Calculated properties

Compound, Symmetry, Theory, Remark, Result
cubic CaMgGe, F-43m, PBEsol+D3(BJ), -, hole conductivity effective mass (directional harmonic mean) 0.903 m_0
Pb4HgZnTe6, P3m1, r2SCAN, -, hole conductivity effective mass (directional harmonic mean) 0.500 m_0
orthorhombic MgAs2, Pna21, r²SCAN+D3(BJ)-ATM, -, hole conductivity effective mass (directional harmonic mean) 0.876 m_0
Ag2TiS3, Cc, r2SCAN, -, hole conductivity effective mass (directional harmonic mean) 1.134 m_0; highest phonon frequency at q = 0 for the cell used in the calculation 441.9 cm^-1
rhombohedral InFeB2O6, R-3, r2SCAN, not the ground state, hole conductivity effective mass (directional harmonic mean) 1.748 m_0; largest on-site spin moment 4.134 μ_B
rhombohedral SnCd4SeTe4, R3m, PBEsol+D3(BJ), -, hole conductivity effective mass (directional harmonic mean) 0.303 m_0
LuScGe2O7, C2, r2SCAN, -, hole conductivity effective mass (directional harmonic mean) 2.418 m_0
monoclinic Sc2GeS4, C2/m, mTASK, -, hole conductivity effective mass (directional harmonic mean) 0.710 m_0
Ga4Al3P4As3, R3m, r2SCAN, -, hole conductivity effective mass (directional harmonic mean) 0.273 m_0
monoclinic CsNaCdO2, C2/m, r²SCAN+D3(BJ)-ATM, doubtful, hole conductivity effective mass (directional harmonic mean) 2.421 m_0
tetragonal BaAl2Se4, I422, r2SCAN, doubtful, hole conductivity effective mass (directional harmonic mean) 1.609 m_0
orthorhombic Cs2K3ClI4, Immm, PBEsol, -, hole conductivity effective mass (directional harmonic mean) 1.565 m_0; Voigt–Reuss–Hill shear modulus 5.56 GPa; VRH Young's modulus 14.40 GPa; highest phonon frequency at q = 0 for the cell used in the calculation 137.4 cm^-1; ν_VRH 0.295; longitudinal sound velocity vl (polycrystalline) 2.389 km/s
tetragonal Pb4F4I3Br, I4mm, vdW-DF3-opt1, -, hole conductivity effective mass (directional harmonic mean) 0.752 m_0
tetragonal AgZn2InSe4, I-42m, PBEsol, -, hole conductivity effective mass (directional harmonic mean) 0.127 m_0; Voigt–Reuss–Hill shear modulus 20.41 GPa; VRH Young's modulus 54.94 GPa; elastic modulus C11 75.17 GPa; elastic modulus C12 50.40 GPa
monoclinic La3YTe4F4, P2/m, r2SCAN, -, hole conductivity effective mass (directional harmonic mean) 0.491 m_0; highest phonon frequency at q = 0 for the cell used in the calculation 406.7 cm^-1
cubic VPtGa, F-43m, r2SCAN, -, hole conductivity effective mass (directional harmonic mean) 0.395 m_0; Voigt–Reuss–Hill shear modulus 60.22 GPa; VRH Young's modulus 162.1 GPa; elastic modulus C11 229.6 GPa; elastic modulus C12 148.3 GPa